Computed values

## reaction 3 AlH3(N(CH3)3)(g) + 2 MoOF4(g) → Mo(s) + MoO2F2(g) + 3 AlHF2(g) + 3 N(CH3)3(g) + 3 H2(g)
ωB97M-V with measured sublimation enthalpies results
remark: this method missed its lab check
change in enthalpy on reaction, ΔH, at 298 K: -6.19 eV